Computed values

1. rhombohedral TaBiBa2O6, Gd(Ta), 1 in 4: DFT-r2SCAN (remark: doubtful) net spin magnetisation per cell 5 Bohr magnetons
2. Cd5SSe2Te2(010) surface [Cm], 8.8 Å film: DFT-PBEsol electron affinity (EA) 4.1 eV